| Crystal | Symmetry | System | Method | Remark | Result |
|---|---|---|---|---|---|
| Sb2Te2S | R-3m, no. 166 | - | r2SCAN+rVV10 | - | exfoliation energy 19.4 meV/Å²; exfoliation energy 58 meV/atom; layer ionisation energy 5.13 eV |
| YMgAlSe4 | Imma | Y on Mg's site, in the growth that favours it most | r2SCAN+rVV10 with HSE06 band edges | Its formation energy is below zero at every Fermi level, so either the crystal takes up this defect in bulk, or a competing phase that would limit it isn't listed | formation energy with Fermi level in mid gap -0.93 eV |
| brownmillerite-type Ca2Al2O5 | - | Mg at the Al position, Wyckoff position 4a (0, 0, 0.49) | r2SCAN with HSE06 band edges | further charges may be stable | unpaired electrons (charge 0) 1; unpaired electrons (charge -1) 0.00 |
| LiUN2 (1 0 1) | I41/amd, no. 141 | terminated by Li over N | r²SCAN | - | surface energy 0.98 J/m² |
| MoN2 | P63/mmc, no. 194 | C at the N position | HSE06 | - | transition level above valence band (0/-1) 0.03 eV; transition level below conduction band (0/-1) 1.55 eV |
| BaZnPF | P4/nmm | P on F's site, in the growth that favours it most | r2SCAN with HSE06 band edges | further charges may be stable | formation energy with Fermi level at valence band top (charge 0) 4.50 eV; formation energy with Fermi level at valence band top (charge -1) 5.46 eV; formation energy with Fermi level at valence band top (charge -2) 7.20 eV |
| CsPO2F2 | Pnma, no. 62 | neutral vacancy on the F sublattice, Wyckoff position 4c at (0.48, 0.25, 0.95), F-rich limit | r²SCAN | - | defect formation energy 5.36 eV |
| Na2CuF4 | P21/c | (010) surface, ending in F over Na, from the bulk band edges | HSE06 | - | electron affinity 2.34 eV |
| TiVTe4 | C2/m, no. 12 | - | r2SCAN+rVV10 | - | exfoliation energy 22.0 meV/Å²; exfoliation energy 89 meV/atom; layer states at Fermi level 0.37 per eV per atom; layer work function 5.11 eV; layer net moment 1.5 μB per formula unit |
| Zr3AsN (0 0 1) | Cmcm, no. 63 | terminated by half a layer of ZrAs over Zr | r²SCAN | - | surface energy 2.07 J/m² |
| C3H6MnN4O4 (0 1 0) | Pca21, no. 29 | terminated by N over N and N | r2SCAN+rVV10 | - | surface energy 0.48 J/m² |
| La3RhO6 (21-34) | R-3, no. 148 | terminated by La3RhO6 over La3RhO6 | r²SCAN | - | filled surface states above valence top 0.34 eV; empty surface states below conduction bottom 1.10 eV; tensile surface stress averaged over directions 0.4 N/m |